First-principles data

Formula	Space group	Case	Theory	Remark	Result
gas-phase reaction RuO4 + SiH(OSiH3)3 → RuH(O)3(OSi(OSiH3)3)	-	second reactant: a molecular model of a hydride; surface modeled: silica	ωB97X-D3(BJ)	a species has a lower, rearranged form	Si···H separation in the product after cleavage of this bond 2.64 Å; Si-H Mayer BO (cleaved bond, product) 0.00; d(Ru–H) of the new bond in the product 1.58 Å; BO_Mayer(Ru–H) of the new bond in the product 0.83; d(Si–O) of the new bond in the product 1.63 Å; BO_Mayer(Si–O) of the new bond in the product 1.15
aluminium arsenide	F-43m	intrinsic-type stacking fault on the (111) plane, free-hole density of 2×10²⁰ /cm³	PBEsol on r2SCAN geometries	not checked against measurements	planar fault energy 17.2 mJ/m²
SiGe (space group F-43m) doped with 7.3×10²⁰ cm⁻³ Al occupying 3.12% of the Si sublattice	-	ordered alloy supercell, periodic charge-neutral doping, pristine r2SCAN lattice constants, SOC not included	HSE06 on r2SCAN geometries	not checked against measurements	VBM position above E_F in the charged, jellium-compensated undoped cell with the same hole count 0.295 eV
InMe3 adsorbed on Ru(0001), with a quarter layer of O in hcp hollows (2×2)	-	non-dissociative adsorption, θ = 0.99 nm⁻²	rev-vdW-DF2	not checked against measurements; at best metastable, as a reacted form is lower in r2SCAN+rVV10	adsorption energy (negative if bound) -1.11 eV
Al2O3	-	recoiling O atom, corundum structure, bonded to 4 Al, 190-atom cell at 0 K, kicked about 3° off the line of one of its bonds, towards that neighbour, 3° from pointing at a bonded neighbour, 120° from the c axis, on a line that passes 0.1 Å from the Al atom 1.9 Å ahead, one trajectory after a recoil of 42.8 eV	RPBE on r2SCAN geometries	not checked against measurements	excess energy of the relaxed damaged cell over the undamaged cell 6.06 eV
polar o-ZrO2 with 6.25% of the cations replaced by Sc and 1.56% of the O sites left vacant as compensation	-	+3% biaxially strained (001) film, disorder represented by a single Zr30Sc2O63 SQS, concerted polarization flip via Pbcm as the oxygens pass between cations from one side of their plane to the other	GGA-PBEsol	the same calculation in r2SCAN+rVV10 missed its lab check; real films switch at far lower fields	intrinsic coercive field from the maximum slope of the switching path, forward 14.5 MV/cm; intrinsic E_c from the steepest slope of the path (backward) 14.3 MV/cm
gaseous imidazole⁺	-	doublet, cation of: imidazole	ωB97X-D3(BJ)	-	algebraically smallest Hirshfeld charge of an individual CH moiety 0.27 e; most positive Hirshfeld charge on a single CH group 0.35 e; Hirshfeld charge of the NH group 0.21 e; charge from Hirshfeld population analysis on the N atom with no H attached -0.14 e; minimum Hirshfeld spin population on a single CH group 0.29; highest spin population of a single CH unit from Hirshfeld analysis 0.37
reaction (CH3)3CN* + O* → CH3C(CH2)(CH3)N* + OH* on the Mo(111) surface	-	-	rev-vdW-DF2	this method missed its lab check	E_a relative to separately adsorbed reactants 1.02 eV
β-Si3N4(0001) with 6.0 NH2 and 6.0 NH per nm²	-	band of the C-C stretch of CH bonded to two C and Hf (mixed with the bend of CH bonded to two C and Hf; C-C stretch of CH3 bonded to C; the 3rd highest in wavenumber of 3 such; one mode per cell) at the reacting site after the step N-H* + Hf(MeCp)2Me(OMe) → N-Hf(MeCp)2(OMe)* + CH4, 1.5 nm² cell	rev-vdW-DF2	such values missed their lab check in r2SCAN+rVV10; the product may have lower forms	harmonic normal-mode frequency 1240 cm-1
Pt(CH3)2(CO) + NH3 → PtH(CH3)2(NH2)(CO) (gas phase, oxidative addition)	-	-	r2SCAN-D4//ωB97X-D3(BJ)	the same calculation in ωB97M-V missed its lab check on transition metals' reaction enthalpies; a species has a lower, rearranged form	enthalpy of reaction at 298 K 31.9 kJ/mol
wet-etch step in which aqueous OH⁻ breaks the Si-O bond of SiF2-O in a SiF2O(SiH2O) ring model of strained SiO2	-	explicit solvation by 3 further H2O, 1 mol dm⁻³ etchant, by an associative mechanism	PBE0-D3(BJ)/SMD//B3LYP-D4	this method missed its lab check; rough, as its top isn't a saddle	Gibbs energy of activation at 25 °C taken as the largest increase from the reactants or any preceding minimum 37.0 kJ/mol; log10 k (Eyring, per bond, k in s⁻¹, 25 °C, 1 M etchant) 6.3
gaseous c-C4F7	-	name: heptafluorocyclobutyl radical	r2SCAN-D4//ωB97X-D3(BJ)	-	IP_ad 10.16 eV
surface reaction CoH(PF3)4* + H* ⟶ Co(PF3)4* + H2* on the Al/Co-terminated CoAl(110) slab	-	-	RPBE//rev-vdW-DF2	this method puts whole depositions too far uphill	reaction energy at infinite separation of the adsorbed species 0.97 eV
amorphous oxide with a metal composition of In:Ga:Zn = 1:4:1	-	O atom (bonded to 2 Ga and 1 Zn; 3.81 Å from the defect) at interstitial H (charge -1; as H on metal; nearest metals Ga at 1.5 Å, Zn at 1.7 Å, Ga at 2.9 Å, Ga at 3.3 Å and Ga at 3.4 Å)	HSE06 on r2SCAN geometries	such values missed their lab check; a learned potential made the glass; usually not the lowest form at this charge	C_Q(¹⁷O) 5.17 MHz
untwisted (0°) bilayer of CdBr2 atop InSe with the bottom-to-top stacking sequence AbbA BcA	-	registry given bottom first, anions in caps, strained to a shared lattice constant a	HSE06 on r2SCAN+rVV10 geometries	not checked against measurements	valence band edge vs. the vacuum level above the top surface (at 0.26 of the way along Γ→K) -6.411 eV; layer 1 character of the valence-band maximum (bottom layer = 1) 96 %; layer 2 character of the valence-band maximum (bottom layer = 1) 4 %; E_C(Γ) − E_vac,top -4.037 eV; projected weight of the lowest-energy conduction band state on layer 1 from the bottom 82 %; projected weight of the lowest-energy conduction band state on layer 2 from the bottom 18 %
interstitial O at the coincidence interface of C54 TiSi2(001) with Ta-terminated WC-type TaN(0001)	-	one solute per 1.38 nm² of interface, 7:19 surface-cell match, rotation angle 4.2°, TaN under -1.2% and -1.8% in-plane strain, a shortest, c longest	RPBE	the same calculation in r2SCAN missed its lab check; an idealized interface, with no sites tried inside the TaN; the conductor would break within itself first	solute-induced change in the work of separation per solute atom in the Rice-Wang model, solute on the TaN side after fracture (negative = embrittling) -2.20 eV
gaseous V	-	name: vanadium atom	ωB97M-V//ωB97X-D3(BJ)	not checked against measurements; a ground state's spin is unsure	IP_ad 6.62 eV
polar o-HfO2 with 18.8% of the cations replaced by Nd and 4.69% of the O sites left vacant as compensation	-	stress-free, one Hf26Nd6O61 SQS, monodomain, 1 = long axis, 3 = polarization direction with fluorite as the nonpolar reference	r2SCAN+rVV10	not checked against measurements; the polar phase is strongly distorted	elastic stiffness constant C11 354 GPa; elastic stiffness constant C22 366 GPa; elastic stiffness constant C33 363 GPa; elastic stiffness constant C23 136 GPa; elastic stiffness constant C13 121 GPa; elastic stiffness constant C12 137 GPa
reaction IrCl(CO)3* + Al* → Ir(CO)3* + AlCl* on the Ir(111) surface	-	-	rev-vdW-DF2	this method puts whole depositions too far uphill	reaction energy at infinite separation of the adsorbed species -1.16 eV
Al(C2H5)2* + TiI4* -> Al(C2H5)2I* + TiI3* on Al-terminated Al3Ti (110)	-	-	rev-vdW-DF2	this method puts whole depositions too far uphill	reaction energy at infinite separation of the adsorbed species 0.03 eV
gas-phase ion-pair dissociation e⁻ + LuF3 → LuF2⁺ + F⁻ + e⁻	-	-	PBE0-D3(BJ)//ωB97X-D3(BJ)	not checked against measurements	minimum energy thermochemically required for the reaction at 0 K 10.08 eV
OH-terminated amorphous SiO2 (4.1 OH nm⁻²)	-	reaction O-[C4H12NSi]* + Hf(NEtMe)4 → O-Hf(NEtMe)3* + [C4H12NSi]NEtMe (Hf(NEtMe)4 = tetrakis(ethylmethylamido)hafnium) at a full inhibitor layer of bis(dimethylamino)dimethylsilane (bound by SiMe2(NMe2)2 + H* → SiC4H12N* + C2H7N; 2.1 per nm²), A = 1.45 nm² per cell	rev-vdW-DF2//r2SCAN+rVV10	not checked against measurements; one patch of a glass that a learned potential made; the separated products may be too high; the slab has a lower form	reaction energy between isolated reactants and isolated products -0.14 eV
PdAl	P213	stoichiometric compound	r2SCAN + transition-state theory with r2SCAN vibrations	this method missed its lab check on diffusion in compounds	E_a(D_f.u., 300 °C) for net transport of whole formula units, non-tracer 3.64 eV; log10 of the mass-transport (not tracer) diffusion coefficient of whole formula units in cm²/s at 100 °C -48.9; log10 of the mass-transport (not tracer) diffusion coefficient of whole formula units in cm²/s at 300 °C -31.8; log10 of the mass-transport (not tracer) diffusion coefficient of whole formula units in cm²/s at 400 °C -27.0; pre-exponential factor of the net-transport (non-tracer) diffusion coefficient of whole formula units 2 cm²/s; V_a of D_f.u. (net-transport diffusivity of whole formula units, not tracer) 1.12 atomic volumes
gaseous SiCl2(py)	-	name: dichloro(pyridine)silicon	binary-encounter-Bethe (BEB) theory on Hartree-Fock orbitals with an ωB97M-V threshold	not checked against measurements	electron-impact total ionization cross section (TICS) at 70 eV 21.2 Å²; electron-impact total ionization cross section (TICS) at 100 eV 20.4 Å²; electron-impact total ionization cross section (TICS) at 200 eV 15.9 Å²; electron-impact total ionization cross section (TICS) at 500 eV 9.20 Å²; electron-impact total ionization cross section (TICS) at 1000 eV 5.55 Å²